Simulation summary

Calculations on SnGeSc2Sb2S8 in C222, no. 21 with DFT (PBEsol) (remark: doubtful: the gap is so narrow that the bands may be inverted) yield a CBM effective mass of 0.19 m_0.